We ran PBE0-D3(BJ)//ωB97X-D3(BJ) on the gas-phase ion-pair formation e⁻ + LaCl2(OtBu) → LaCl2⁺ + OtBu⁻ + e⁻ (remark: not checked against measurements) and found that its thermochemical threshold Eth(0 K) is 9.18 eV. When a bilayer of HfSSe (S-Hf-Se from the bottom) on HfSSe (Se-Hf-S from the bottom) in AcB CbA stacking (sites lettered from the bottom, anions in capitals) is calculated with HSE06 on r2SCAN+rVV10 geometries (remark: not checked against measurements), the calculated band gap is 1.36 eV. We ran optB88-vdW//rev-vdW-DF2 on the reaction SiBr3N(CH3)2* → SiBr2N(CH3)2* + Br* on Si-terminated ZrSi2(021) (axes c < a < b) (remark: the same calculation in rev-vdW-DF2 missed its lab check) and found that its transition-state energy relative to the adsorbed reactant is 0.28 eV and its transition-state energy relative to the gas-phase reactant is -0.64 eV. When the reaction Ga-O + HBr → Ga-Br + H-O of one molecule with one Ga-O bond in InGaZnO4 (amorphous) (mean over 3 typical bonds) is calculated with r2SCAN+rVV10 (remark: this method missed its lab check on reaction energies; a learned potential made the glass; the search is unsure in glasses with a metal; at some sites the attacked bond doesn't fully break; at some sites it includes a lasting rearrangement of the glass), the product-state energy with the free molecule plus empty glass as the zero of energy (negative = more stable) is 1.46 eV. We ran DFT-r2SCAN on a substitutional vanadium impurity at the In site in Al7InN8 (Cm, #8) (an ordered alloy) and found that its number of unpaired spins in charge state +2 is 0.0, its number of unpaired spins in charge state +1 is 1, its number of unpaired spins in charge state 0 is 2, its V site-projected magnetic moment inside the PAW augmentation sphere, defect charge +1 is 0.96 μ_B and its V site-projected magnetic moment inside the PAW augmentation sphere, defect charge 0 is 1.80 μ_B. When the gas-phase oxidative addition Ru(cymene) + PH3 → RuH(cymene)(PH2) (cymene: p-cymene) is calculated with ωB97X-D3(BJ), the partial charge on the product's ruthenium atom (Hirshfeld scheme) is 0.18 e. When a free-standing 1.87 nm thick (110) film of TaN (Fm-3m, #225) (12 atomic layers) is calculated with PBEsol on rescaled r2SCAN geometries, the Fermi-level DOS per atom is 0.362 states/(eV atom). When an O atom (bonded to 2 Ga and 1 Zn; 3.59 Å from the defect) at interstitial H (charge -1; as H on metal; nearest metals Zn at 1.7 Å, Ga at 1.7 Å, Zn at 2.8 Å, Ga at 3.1 Å and Ga at 3.1 Å) in a-Ga-Zn-O (cation ratio Ga:Zn = 5:1) is calculated with DFT-r2SCAN (remark: such values missed their lab check; a learned potential made the glass; usually not the lowest form at this charge), the NQCC C_Q for ¹⁷O is 5.29 MHz and the EFG tensor asymmetry is 0.62.